Simulation summary

We ran derived from the RPA on formation and cohesion (on PBEsol's orbitals) on LiCo2Ge (space group Fm-3m) and found that its E_form(RPA) normalised by the number of Li atoms is -0.77 eV.